[r2SCAN meta-GGA] Ca₈Mg₂Ga [C2/m]: highest NQR transition frequency for Ga = 4.92 MHz